First-principles data

| Crystal | Space group | Functional | Result |
|---|---|---|---|
| Al3Ni12Mg | P4/mmm | r²SCAN | ratio of the second-greatest to the greatest of the three principal plasma energies 1; share of sunlight that a flat surface absorbs 34 %; transmittance of daylight through a film 10 nm thick 20 %; plasmonic quality −ε1/ε2 at 800 nm 0.263; reflectance at 800 nm 68 %; contrast of the reflectance between polarisations at 800 nm 1 points |
| Zr2CAs | P6_3/mmc | r²SCAN+rVV10, with independent particles | film's extinction coefficient k at 248 nm 2.08; film's refractive index n at 248 nm 2.22 |